Computed values

When PrLaCs2S4 [P2/m, no. 10] is calculated with r2SCAN+rVV10, the energy separation ΔE to the next valence band is 0.00 eV.

We ran r2SCAN+rVV10 on SnSrSe2 [Cm, no. 8] and found that its energy separation ΔE to the next valence band is 2.13 eV.

We ran r2SCAN+rVV10 on C28H24N8O10Zn [P-1, no. 2] and found that its energy separation ΔE to the next valence band is 0.00 eV.

We ran r²SCAN on Al2ZnSiO6 [C2/c, no. 15] and found that its energy separation ΔE to the next valence band is 0.00 eV.

When CsPmS2O8 [P-3, no. 147] is calculated with r²SCAN, the energy separation ΔE to the next valence band is 0.00 eV.

When Sc2H3P3O9 [P63/m, no. 176] is calculated with r²SCAN, the energy separation ΔE to the next valence band is 0.00 eV.

When AgPbAsS3 [P21/c] is calculated with r²SCAN, the energy separation ΔE to the next valence band is 0.00 eV.

When In2S3 [P61, no. 169] is calculated with r2SCAN+rVV10, the energy separation ΔE to the next valence band is 0.00 eV.

We ran r²SCAN on Pb3Si2B6O16 [P-1, no. 2] and found that its energy separation ΔE to the next valence band is 0.15 eV.

When C14H10F6N6 [C2/c, no. 15] is calculated with r2SCAN+rVV10, the energy separation ΔE to the next valence band is 0.10 eV.

We ran r2SCAN+rVV10 on Sr5Ge2P6 [Pbam, no. 55] and found that its energy separation ΔE to the next valence band is 0.00 eV.

When TlAsS2O8 [R-3, no. 148] is calculated with r²SCAN, the energy separation ΔE to the next valence band is 1.03 eV.

We ran r2SCAN+rVV10 on C19H15NO2 [P-1, no. 2] and found that its energy separation ΔE to the next valence band is 0.01 eV.

We ran r²SCAN on Ge [P42/mnm, no. 136] and found that its energy separation ΔE to the next valence band is 0.00 eV.

When CuY2S4 [P21/c, no. 14] is calculated with r²SCAN, the energy separation ΔE to the next valence band is 0.00 eV.

When PbZn2Cs4Ge [Amm2, no. 38] is calculated with r²SCAN, the energy separation ΔE to the next valence band is 0.59 eV.